crystal	symmetry	system	theory	result
TaNbW5Mo	R3m	+1.6% biaxial strain in the (0001) plane, other dimensions held	SevenNet-l3i5 (machine-learned potential)	energy relative to the unstrained cell 15.01 meV/atom; mean in-plane stress, positive in tension 8.706 GPa
Cs2O	Pnma	-	DFT (PBEsol)	energy relative to the R-3m structure 66.57 meV/atom
Ba5P4	Pnma	+1.6% uniaxial strain along [001]	DFT (PBEsol)	hole mass (harmonic mean over directions) 0.676 m_e; energy relative to the unstrained cell 1.453 meV/atom; uniaxial stress, positive in tension 0.918 GPa
SiSn	P63mc	-	r2SCAN meta-GGA	shear modulus (Hill average) 42.36 GPa; Young's modulus (Hill average) 103.9 GPa; energy relative to the P3m1 structure 33.02 meV/atom; Poisson's ratio (Hill average) 0.227; Vickers hardness (empirical estimate) 6.397 GPa
MgAg2Au	Fm-3m	-	r2SCAN meta-GGA	density 10.39 g/cm³; mean distance to the nearest neighbour 2.831 Å; lattice constant a 6.537 Å; mean distance from the Au site to its 8 nearest neighbours 2.831 Å
Cs2LiGaCl6	Fm-3m	-	HSE06 hybrid DFT	calculated band gap 4.03 eV
Ga2AlN3	P3m1	+0.5% biaxial strain in the (0001) plane	PET-OMat-S+D3(BJ) (machine-learned potential)	volume 11.2 Å³/atom
BaSrHf2O6	P4/mmm	+1.5% biaxial strain in the (110) plane	PET-OMAD-S (machine-learned potential)	energy relative to the unstrained cell 6.155 meV/atom; mean in-plane stress, positive in tension 4.568 GPa